Computed values

compound, space group, method, minimum scandium–copper bond distance d_min [angstrom], minimum scandium–aluminum bond distance d_min [angstrom]
Sc5Cu4Al, P4/mmm, r2SCAN meta-GGA, 2.78, 2.94